Simulation summary

Compound; Symmetry; Functional; Result
PbMnIn4S8; R3m; r2SCAN; N(EF) 0.11 per eV per atom
Ti2MoSi2; P4/mbm; r2SCAN; "absorption cross section per particle volume (C_abs/V) for a small sphere immersed in water, 400 to 700 nm 11 μm²/μm³; absorption cross section per particle volume (C_abs/V) for a small sphere immersed in water, 700 to 1350 nm 5.0 μm²/μm³"
Ta3TeI7; P63mc; r²SCAN+rVV10; "mh (∥ ab) 14 m₀; hole mass parallel to the c-axis 5.3 m₀"
LuCuS2; Pnma; r²SCAN shifted to the HSE06 gap; "static index of refraction (electronic only) 2.60; ion-clamped dielectric constant 6.74; index of refraction at 589 nm 2.78; Δn(λ → ∞) 0.115; birefringence Δn at 589 nm 0.164; constringence 10"